Calculated properties

## V2ZnN [P63/mmc], (10-10) surface, 5.0 Å film
DFT-PBEsol results
D(E) averaged from about 0.2 eV below to about 0.2 eV above EF: 0.954 states/eV per atom

## rhombohedral IrPtTe6(11-20) [R-3], 13.1 Å thick layer
DFT-r2SCAN results
D(E) averaged from about 0.2 eV below to about 0.2 eV above EF: 0.451 states/eV per atom

## WIr, (110)-oriented slab, t ≈ 8 Å, outermost Ir atoms replaced with Pt
TASK results
D(E) averaged from about 0.2 eV below to about 0.2 eV above EF: 0.624 states/eV per atom

## CoNi4 [I4/m], (110) surface, 7.8 Å film
DFT-PBEsol results
D(E) averaged from about 0.2 eV below to about 0.2 eV above EF: 1.401 states/eV per atom
near-EF spin polarization: -74.02 %
highest spin moment of any atom: 1.783 Bohr magnetons

## tetragonal CaY5Ru4 [P4/mmm]
DFT-r2SCAN results
D(E) averaged from about 0.2 eV below to about 0.2 eV above EF: 0.580 states/eV per atom

## MgZn2-type ScTc2(10-10), 4.5 Å thick layer
DFT-PBEsol results
D(E) averaged from about 0.2 eV below to about 0.2 eV above EF: 1.421 states/eV per atom

## orthorhombic RhCu5(100) [Cmmm], 7.3 Å thick layer
DFT-PBEsol results
remark: doubtful
D(E) averaged from about 0.2 eV below to about 0.2 eV above EF: 0.629 states/eV per atom

## orthorhombic IrCoNiAl3(010) [Amm2], 8.2 Å thick layer
v2-sregTM results
remark: doubtful
D(E) averaged from about 0.2 eV below to about 0.2 eV above EF: 0.416 states/eV per atom
near-EF spin polarization: -16.68 %

## Cu2PS4 [I-42m]
DFT-r2SCAN results
D(E) averaged from about 0.2 eV below to about 0.2 eV above EF: 0.940 states/eV per atom

## rhombohedral BaIr [R-3m]
DFT (LDA) results
D(E) averaged from about 0.2 eV below to about 0.2 eV above EF: 1.294 states/eV per atom
average Fermi velocity: 2.679 10⁵ m/s
highest spin moment of any atom: 0.000 Bohr magnetons

## monoclinic W2Pt4Ni3 [C2/m]
DFT-r2SCAN results
D(E) averaged from about 0.2 eV below to about 0.2 eV above EF: 0.444 states/eV per atom

## orthorhombic Cu5P2(110) [Ibam], 10.2 Å thick layer
vdW-DF3-opt1 results
D(E) averaged from about 0.2 eV below to about 0.2 eV above EF: 0.374 states/eV per atom

## trigonal RhCo3Ni2(11-20) [P3m1], 6.3 Å thick layer
DFT-r2SCAN results
D(E) averaged from about 0.2 eV below to about 0.2 eV above EF: 0.888 states/eV per atom
near-EF spin polarization: -64.44 %
highest spin moment of any atom: 2.176 Bohr magnetons

## cubic Zr2MoRh(110) [Fm-3m], 6.9 Å thick layer
DFT-PBEsol results
D(E) averaged from about 0.2 eV below to about 0.2 eV above EF: 1.190 states/eV per atom

## monoclinic CuBr2 [C2/m], 2D sheet, 2-layer slab
rev-vdW-DF2 results
D(E) averaged from about 0.2 eV below to about 0.2 eV above EF: 0.701 states/eV per atom

## Hf5Fe4Ga [P4/mmm]
DFT-PBEsol results
D(E) averaged from about 0.2 eV below to about 0.2 eV above EF: 0.541 states/eV per atom
Voigt–Reuss–Hill shear modulus: 63.54 GPa
Hill-averaged Young's modulus: 169.1 GPa
stiffness matrix element C11: 269.4 GPa
stiffness matrix element C12: 95.27 GPa
stiffness matrix element C13: 136.9 GPa

## Hf2TiSe2Te4 [C2/m], sheet, 1 layer
rVV10 results
D(E) averaged from about 0.2 eV below to about 0.2 eV above EF: 0.293 states/eV per atom

## V, (0001) film, about 11 Å thick
DFT (LDA) results
D(E) averaged from about 0.2 eV below to about 0.2 eV above EF: 1.551 states/eV per atom

## monoclinic Au9Sn(010) [C2/m], 6.2 Å thick layer
DFT-HSE06 results
D(E) averaged from about 0.2 eV below to about 0.2 eV above EF: 0.265 states/eV per atom

## NbCu2, (110)-oriented slab, thickness ≈ 10 Å, indexed as {100} in the underlying cubic cell, Ru substituted for the outermost Cu
DFT-r2SCAN results
D(E) averaged from about 0.2 eV below to about 0.2 eV above EF: 0.804 states/eV per atom

## IrAl2 [P-62m], (10-10) surface, 6.1 Å film
HISS results
remark: doubtful
D(E) averaged from about 0.2 eV below to about 0.2 eV above EF: 0.336 states/eV per atom

## Mg4PdAl, (100)-oriented slab, t ≈ 10 Å, outermost Mg atoms replaced with In
DFT-HSE06 results
D(E) averaged from about 0.2 eV below to about 0.2 eV above EF: 0.315 states/eV per atom

## trigonal FeIr2(11-20) [P-3m1], 6.7 Å thick layer
DFT-PBEsol results
D(E) averaged from about 0.2 eV below to about 0.2 eV above EF: 1.335 states/eV per atom
near-EF spin polarization: 5.34 %
highest spin moment of any atom: 2.831 Bohr magnetons

## monoclinic ZrTiTe3(010) [P2_1/m], 5.7 Å thick layer
DFT (LDA) results
D(E) averaged from about 0.2 eV below to about 0.2 eV above EF: 0.671 states/eV per atom

## tetragonal Zr3Fe2Ir(110) [P4/mmm], 6.8 Å thick layer
DFT-r2SCAN results
D(E) averaged from about 0.2 eV below to about 0.2 eV above EF: 0.828 states/eV per atom
near-EF spin polarization: -39.58 %
highest spin moment of any atom: 2.637 Bohr magnetons

## hexagonal Mg3Rh2NiIn3(10-10) [P-62m], 6.5 Å thick layer
GAM results
D(E) averaged from about 0.2 eV below to about 0.2 eV above EF: 0.501 states/eV per atom

## Nb5Au [Cmmm], (100) surface, 6.9 Å film
DFT (LDA) results
D(E) averaged from about 0.2 eV below to about 0.2 eV above EF: 1.298 states/eV per atom

## orthorhombic Ag3Sn(100) [Imm2], 7.8 Å thick layer
DFT-r2SCAN results
D(E) averaged from about 0.2 eV below to about 0.2 eV above EF: 0.317 states/eV per atom

## MgTaN2 [I41/amd]
DFT-HSE06 results
D(E) averaged from about 0.2 eV below to about 0.2 eV above EF: 0.170 states/eV per atom

## Sc6Zn5Sn, (010)-oriented slab, thickness ≈ 7 Å, indexed as {110} in the underlying cubic cell, Lu substituted for the outermost Sc
DFT-r2SCAN results
D(E) averaged from about 0.2 eV below to about 0.2 eV above EF: 0.694 states/eV per atom

## ScZr4Cu [P4/mmm], (110) surface, 4.5 Å film
DFT-HSE06 results
D(E) averaged from about 0.2 eV below to about 0.2 eV above EF: 1.109 states/eV per atom

## orthorhombic ZrCuGa(100) [Pnma], 12.9 Å thick layer
DFT-HSE06 results
D(E) averaged from about 0.2 eV below to about 0.2 eV above EF: 0.538 states/eV per atom